DFT results

Compound	Space group	Theory	Remark	Result
AlBSb2	I-42d	hybrid DFT (HSE06)	-	harmonic mean of the directional hole effective masses 0.340 m₀; ΔH_mix relative to AlSb (P42/mnm) and BSb (P42/mnm) 198.6 meV/atom
Hf1 S5 Te1 Zr2	No. 1	rev-vdW-DF2	-	harmonic mean of the directional hole effective masses 0.401 m₀; ΔH_mix relative to Hf3S5Te (R3) and Zr3S5Te (R3) 0.245 meV/atom
B1 Ba1 Bi1 O4	No. 12	DFT (PBEsol)	doubtful	harmonic mean of the directional hole effective masses 2.498 m₀
Ag1 I6 Na1 Te1	No. 146	r2SCAN+D3(BJ)	doubtful	harmonic mean of the directional hole effective masses 1.487 m₀